Computed values

* NaBH4 (P42/nmc): r2SCAN0 isotropic shear modulus 12.3 GPa, isotropic Young's modulus 31.2 GPa, isotropic Poisson's ratio 0.269